DFT results

La3Au4 (R-3)
functional: r²SCAN
compression modulus: 75 GPa

Br₇Mg₂Rb₃ (I4/mmm)
functional: r2SCAN+rVV10
compression modulus: 24 GPa

Al₂As₄Sr₃ (C2/c)
functional: r²SCAN
compression modulus: 49 GPa

O₆Ra₄Zr (R3̄c)
functional: r²SCAN
compression modulus: 75 GPa

AuGaLi₂ (F4̄3m)
functional: r²SCAN
compression modulus: 69 GPa

BiNa₂Rb (Pmmn)
functional: r2SCAN+rVV10
compression modulus: 10 GPa

L12 ScGa3 (Pm-3m)
functional: LDA
compression modulus: 91 GPa

Sc3SnC (Pm-3m)
functional: PBEsol
compression modulus: 109 GPa

Te₄Ti (P4/mcc)
functional: r2SCAN+rVV10
compression modulus: 34 GPa

Ir₂Te₂Y₅ (Cmce)
functional: r²SCAN
compression modulus: 71 GPa

SeTeTi (P3m1)
functional: r2SCAN+rVV10
compression modulus: 33 GPa

CsCu3O2 (P-3m1)
functional: r²SCAN
compression modulus: 21 GPa

AlMgMnO₄ (Imma)
functional: r²SCAN
compression modulus: 179 GPa

ordered AgAlTe₀.₅S₁.₅ (C2)
functional: r²SCAN
compression modulus: 60 GPa

O₄RhSr₂ (I4₁/acd)
functional: r²SCAN
compression modulus: 134 GPa

Al₂Co₅Mn (I4/mmm)
functional: r²SCAN
compression modulus: 190 GPa

BiCaO₃ (R3)
functional: r2SCAN+rVV10
compression modulus: 108 GPa

Fe2Co5Sn (Pbam)
functional: r²SCAN
compression modulus: 170 GPa

B₄TaTi (P6/mmm)
functional: r²SCAN
compression modulus: 288 GPa

Ga35RuN36 (Cm)
functional: r²SCAN
compression modulus: 195 GPa

Cu₃Ga₂O₁₈Se₆ (P2₁/c)
functional: r²SCAN
compression modulus: 61 GPa

YHf4N4 (I4/m)
functional: r²SCAN
compression modulus: 215 GPa

ErNiSi (Pnma)
functional: r²SCAN
compression modulus: 124 GPa

Cd₃S₂Se (Cmc2₁)
functional: r²SCAN
compression modulus: 57 GPa